Computed values

Task: estimate the DFT-r2SCAN result for an O atom (bonded to 3 In; 3.03 Å from the defect) at interstitial H (charge -1; as H on metal; nearest metals In at 1.8 Å, In at 2.1 Å, Ga at 2.9 Å, In at 3.6 Å and In at 3.7 Å) in a-InGaZnO (In:Ga:Zn = 10:1:1) (remark: not checked against measurements; a learned potential made the glass; usually not the lowest form at this charge; without the cell's charged background, about 0.2 eV higher per unit of positive charge; with the core hole its sign may differ).
Answer: initial-state O 1s core-level binding energy shift relative to the O average in the defect-free film -0.79 eV and initial-state oxygen 1s core-electron binding energy minus that of the same atom without the defect -0.64 eV

Task: estimate the r2SCAN+rVV10//rev-vdW-DF2 result for the elementary step SiCl2* → SiCl* + Cl* at the Si/Ti-terminated (0001) surface of Ti5Si3 (remark: the same calculation in rev-vdW-DF2 missed its lab check; run without spin, with rev-vdW-DF2's change with spin added; the program warned about an electronic state; the barrier may be too low, as DFT didn't follow the whole path; the saddle is mainly another motion than the bond's breaking).
Answer: activation energy (Ea) relative to the adsorbed reactant state 0.63 eV and apparent activation energy relative to the gas-phase reactant -3.27 eV

Q: What does scalar-relativistic PBE0 give for an isolated P⁰–Tc⁰ atom pair (lowest-energy state found, classical scattering from the repulsive branch, as a function of c.m. collision energy) (remark: not checked against measurements)?
A: The transport cross-section σtr at E = 100 eV is 3.69 Å², the transport cross-section σtr at E = 300 eV is 2.29 Å², the transport cross-section σtr at E = 1000 eV is 1.15 Å² and the transport cross-section σtr at E = 3000 eV is 0.554 Å².

Task: estimate the r2SCAN+rVV10 result for the etch step (*N)2(*NH)SiCl + H2O(g) → (*N)2(*NH)Si(OH) + HCl(g) (H2O replacing Cl) on β-Si3N4(0001) with 6.0 Cl and 6.0 NH per nm² (1.50 nm² cell) (remark: one edge is a state of the slab's back).
Answer: calculated E_gap (thin slab, incl. surface states, before reaction) 4.57 eV, calculated HOMO–LUMO gap of the thin slab at the transition state, including surface states 4.56 eV and calculated thin-slab band gap including surface states after the reaction step and removal of any gaseous product 4.59 eV

Task: estimate the DFT-HSE06 result for hydrogen interstitial close to the amorphous HfO2/amorphous InGaZnO4 interface (d = 1.0 Å from interface 2 into a-InGaZnO4, bonding: 1 O (q = +1), 1 Hf + 1 In (q = -1)) (remark: one site in one model).
Answer: total spin moment in charge state -1 0.00 μ_B, d_min of the H atom (bond to In, q = -1) 1.794 angstrom and IAO atomic charge of H for the defect in charge state -1 -0.23 e

Q: What does DFT (LDA) give for a parallel bilayer of CdI2-type CaCl2 on InSe in AbbA BcA stacking (site letters run upward, cations lowercase and anions uppercase, layers constrained to equal in-plane lattice constants) (remark: not checked against measurements)?
A: The calculated bandgap energy is 1.66 eV.

Task: estimate the DFT-HSE06 result for Os on Hf's site in monoclinic HfO2 (P21/c) (net spin 0 μB at charge -2 and 1 μB at charge -3) (remark: a lower electronic state was found; one charge is never the lowest (negative U); the host also self-traps holes; such energies were too low in their lab check).
Answer: vertical emission energy for radiative hole capture at charge state -3 2.87 eV

Task: estimate the B3LYP-D4/C-PCM with 12 explicit outer waters result for aqueous [Al(C3H2O4)(OH)(H2O)3] (octahedral, singlet, ligand bound by 2 carboxyl O; ligand, in any protonation state: malonate).
Answer: mean Al–O_carboxyl distance 1.880 angstrom, mean bond length ⟨Al–OH⟩ 1.819 angstrom, average Al–OH₂ bond length 1.963 angstrom, number of hydrogen bonds accepted from the solute by outer-shell water molecules 7 and number of solute–outer water hydrogen bonds with the solute as acceptor 6

Q: What does scalar-relativistic MP2 give for an isolated S⁰–Ir⁰ atom pair (lowest-energy electronic solution found, vs. two non-interacting atoms) (remark: not checked against measurements; lacks spin-orbit coupling, which matters here)?
A: The interaction energy at a separation of 1.6 Å is 0.342 eV, the interaction energy at a separation of 1.8 Å is -3.409 eV and the interaction energy at a separation of 2 Å is -4.517 eV.

Q: What does scalar-relativistic r2SCAN give for an isolated Se⁰–Cd⁰ atom pair (lowest-energy electronic solution found)?
A: The HOMO energy at 0.3 Å is -2.09 eV, the HOMO energy at 0.35 Å is -2.41 eV, the HOMO energy at 0.4 Å is -2.29 eV, the HOMO energy at 0.45 Å is -1.96 eV, the HOMO energy at 0.5 Å is -2.79 eV and the HOMO energy at 0.6 Å is -2.93 eV.

Q: What does ωB97X-D3(BJ) give for gaseous SbOF2⁻ (singlet, anion of: difluorooxoantimony)?
A: The harmonic vibrational frequency of mode 1 of 6 (ascending order) is 185 1/cm, the harmonic vibrational frequency of mode 2 of 6 (ascending order) is 215 1/cm, the harmonic vibrational frequency of mode 3 of 6 (ascending order) is 260 1/cm, the harmonic vibrational frequency of mode 4 of 6 (ascending order) is 503 1/cm, the harmonic vibrational frequency of mode 5 of 6 (ascending order) is 526 1/cm and the harmonic vibrational frequency of mode 6 of 6 (ascending order) is 861 1/cm.

Q: What does binary-encounter-Bethe (BEB) theory on Hartree-Fock orbitals with an ωB97M-V threshold give for gaseous Cr(acac) (name: (acetylacetonato)chromium) (remark: not checked against measurements; Hartree-Fock's electronic state may differ from DFT's)?
A: The total cross section for ionization by electron impact at 8 eV is 0.682 Å², the total cross section for ionization by electron impact at 10 eV is 1.35 Å², the total cross section for ionization by electron impact at 12 eV is 2.07 Å², the total cross section for ionization by electron impact at 15 eV is 3.24 Å², the total cross section for ionization by electron impact at 20 eV is 6.19 Å² and the total cross section for ionization by electron impact at 30 eV is 11.0 Å².

Task: estimate the B2GP-PLYP-D3(BJ)//ωB97X-D3(BJ) result for the ionizing collision of an electron with a free S(O)H2 molecule producing S(O)H + H⁺ + 2e (remark: not checked against measurements).
Answer: thermochemical onset at 0 K 15.90 eV

Task: estimate the rev-vdW-DF2//r2SCAN+rVV10 result for the reaction O-GaMe2* + H2O → O-GaMe(OH)* + CH4 (co-reactant's ligand exchange; following O-H* + GaMe3 → O-GaMe2* + CH4; the grafted Ga is bonded to one O and one OH of the surface) on α-cristobalite SiO2(101) with 4.9 single silanols per nm² (1.63 nm² cell) (remark: r2SCAN+rVV10 missed its lab check on barriers).
Answer: Ea (relative to the adsorbed state) 1.15 eV, transition-state energy relative to the separated reactants 0.34 eV and Ea,rev (from adsorbed products) 1.07 eV

Task: estimate the r2SCAN + Kubo-Greenwood on PBEsol geometries result for randomly located osmium vacancy defects (V_Os) in osmium monosilicide (Pm-3m) (6.1 defects per 100 lattice sites, i.e. 12% of the Os sublattice, static lattice, directionally averaged) (remark: not checked against measurements; spin-orbit coupling, which is left out, would probably raise it).
Answer: electrical resistivity in the T → 0 limit 42.4 μΩ cm and ratio of residual resistivity ρ0 to defect content 6.9 μΩ cm per % of sites

Q: What does PBE0-D3(BJ)//ωB97X-D3(BJ) give for the gas-phase dissociative ionization e⁻ + SiMe3(OMe) → SiMe2(OMe)⁺ + CH3 + 2 e⁻ (remark: not checked against measurements)?
A: The thermochemical onset at 0 K is 9.86 eV.

Task: estimate the r2SCAN-D4//PBE0-D3(BJ) result for the gas-phase reaction Ta(NtBu)(NEtMe)3 + SiH4 → Ta(NtBu)H(NEtMe)2 + SiH3(NEtMe) (remark: not checked against measurements).
Answer: ΔH(298 K) of reaction 53.3 kJ/mol

Q: What does DFT-PBEsol give for Sn-substituted Pca2₁ HfO2, 12.5% of cation sites (stress-free, one Hf28Sn4O64 SQS, monodomain, 1 = long axis, 3 = polarization direction with fluorite as the nonpolar reference) (remark: not checked against measurements)?
A: The C11 is 322 GPa, the C22 is 385 GPa, the C33 is 372 GPa, the C23 is 121 GPa, the C13 is 84 GPa and the C12 is 128 GPa.

Q: What does transition-state theory on optB88-vdW//r2SCAN+rVV10 give for the reaction Ru(EtCp)2 → C14H17Ru* + H* (by C-H scission; Ru(EtCp)2 = bis(ethylcyclopentadienyl)ruthenium) at a full inhibitor layer of methanethiol (bound by MeSH → CH3S* + ½ H2; 6.1 per nm²), less one molecule per cell, on clean (111) surface of copper (in-plane cell area 1.48 nm², pressure of the gas 10 Pa) (remark: not checked against measurements; an unconfirmed saddle; the inhibitors move aside, over an unknown barrier; with estimated vibrations)?
A: The Arrhenius activation energy of the surface reaction starting from the adsorbed state at 250 °C is 1.90 eV, the common logarithm of the forward reaction rate coefficient (per second, from the adsorbed state) at 250 °C is -4.4, the log10(k_−1/s⁻¹) for the reverse step at 250 °C is 6.7 and the log10 of the reaction probability at 250 °C is -14.2.

Task: estimate the DD-RSH-CAM result for interstitial W in zinc-blende CdS (F-43m) (remark: a lower state may be missing; spin-orbit coupling matters here, and is left out; less sure for a partly filled d or f shell; this method missed its lab check).
Answer: ε(4+/3+) − Ev 1.20 eV, Ec − ε(4+/3+) 1.48 eV, ε(3+/2+) − Ev 1.47 eV, Ec − ε(3+/2+) 1.21 eV, ε(2+/+) − Ev 1.97 eV and Ec − ε(2+/+) 0.71 eV

Task: estimate the r2SCAN+rVV10//rev-vdW-DF2 result for an adlayer of CH3C on the Si termination of Mo3Si(110) (cell cross-section 1.35 nm^2) (remark: not checked against measurements).
Answer: E_f per adsorbate at 0.7 nm⁻² (average, referenced to CH4(g) and H2(g)) 2.08 eV, E_f per adsorbate at 3.0 nm⁻² (average, referenced to CH4(g) and H2(g)) 2.06 eV, E_f per adsorbate at 4.4 nm⁻² (average, referenced to CH4(g) and H2(g)) 2.11 eV, E_f per adsorbate at 5.9 nm⁻² (average, referenced to CH4(g) and H2(g)) 2.16 eV, E_f per adsorbate at 7.4 nm⁻² (average, referenced to CH4(g) and H2(g)) 2.23 eV and E_f per adsorbate at 8.9 nm⁻² (average, referenced to CH4(g) and H2(g)) 2.38 eV

Task: estimate the CCSD(T)//ωB97X-D3(BJ) result for the gas-phase dissociative ionization e⁻ + SnMeI2 → SnMeI + I⁺ + 2 e⁻ (remark: not checked against measurements).
Answer: thermochemical onset at 0 K 11.60 eV

Task: estimate the r2SCAN on r2SCAN+rVV10 geometries result for an unsupported (101) nanosheet comprising 5 cationic layers of t-Hf0.5Zr0.5O2 (P42/nmc) (indices based on a 3.6 × 3.6 × 5.2 Å unit cell, alternating Hf/Zr layers, 1 substitution(s) of 2 F for one O per 45 Å² on each side) (remark: not checked against measurements).
Answer: specific surface energy (mean of both faces, relative to the crystal and free HF and H2O at 0 K) 0.35 J m⁻², excess energy over the bulk monoclinic (P21/c) polymorph and free HF and H2O molecules at 0 K 212.8 meV per cation, total energy of the corresponding bulk phase relative to the bulk m-phase (P21/c) 114.1 meV per cation, substitution energy per O replaced with 2 F, relative to the clean slab, with HF as reactant and H2O as by-product (negative if exothermic) -2.604 eV and size of the vacuum-level shift from one face to the other 0.03 eV

Task: estimate the PBE0-D3(BJ) result for the gas-phase reaction CH2CHI → CH2CH + I.
Answer: enthalpy change for the reaction at 298 K 265.7 kJ/mol and reaction entropy ΔS at T = 298 K and p = 1 bar 131 J/(mol K)

Q: What does LAK on r2SCAN geometries give for an O atom (bonded to 1 Ga and 3 Zn; 2.66 Å from the defect) at interstitial H (charge -1; as H on metal; nearest metals Ga at 1.7 Å, Ga at 2.0 Å, Zn at 2.9 Å, Ga at 2.9 Å and Ga at 3.4 Å) in a-InGaZnO4 at a low density of 5.53 g/cm³ (remark: such values missed their lab check; a learned potential made the glass; usually not the lowest form at this charge; includes a lasting rearrangement of the glass)?
A: The C_Q (e²qQ/h) of ¹⁷O is -1.66 MHz.

Task: estimate the scalar-relativistic Hartree-Fock result for an isolated Sb⁰–Ir⁰ atom pair (lowest electronic state found, head-on collision, vs. center-of-mass energy) (remark: not checked against measurements).
Answer: apsis of the collision at 1000 eV 0.758 angstrom and apsis of the collision at 3000 eV 0.558 angstrom

Task: estimate the CCSD(T)//PBE0-D3(BJ) result for the gas-phase reaction Ti(MeCp)(OEt)3 → Ti(MeCp)(OEt)2 + OEt (remark: not checked against measurements).
Answer: bond dissociation enthalpy at 298 K 375.3 kJ/mol

Task: estimate the DFT-PBEsol result for an adsorbed titanium cluster of 3 atoms on clean MgO(100) (unreacted adsorbed state) (remark: the same calculation in r2SCAN+rVV10 missed its lab check).
Answer: energy of the heaped or upright form less the flat-lying form 0.90 eV

Q: What does r2SCAN-D4//ωB97X-D3(BJ) give for the gas-phase dissociative ionization e⁻ + SiMeI3 → SiMeI2⁺ + I + 2 e⁻ (remark: not checked against measurements)?
A: The thermochemical onset at 0 K is 9.96 eV.

Task: estimate the ωB97X-D3(BJ) result for gaseous Ir(PMe3) (name: (trimethylphosphine)iridium).
Answer: Ir–P separation 2.115 angstrom

Task: estimate the scalar-relativistic r2SCAN result for an isolated pair of neutral Ar and Ta atoms (lowest electronic state found, the interaction energy over the bare nuclei's repulsion) (remark: not checked against measurements; lacks spin-orbit coupling, which matters here).
Answer: screening function χ at an internuclear separation of 2.8 Å 2.54e-05, screening function χ at an internuclear separation of 3 Å 1.61e-05, screening function χ at an internuclear separation of 3.25 Å 8.85e-06 and screening function χ at an internuclear separation of 3.5 Å 4.3e-06

Q: What does r2SCAN+rVV10 give for a single Mo adatom on free-standing pristine graphene under 4% biaxial tensile strain (at the saddle point for penetration through the sheet)?
A: The distance from the sheet's mid-plane is 0.35 angstrom, the Bader partial charge of molybdenum is 1.47 e, the Hirshfeld-partitioned spin magnetization on Mo is 0.50 μ_B, the M_tot is 0 μ_B, the d_min(Mo–C) is 1.93 angstrom and the structural deformation energy of the sheet is 11.46 eV.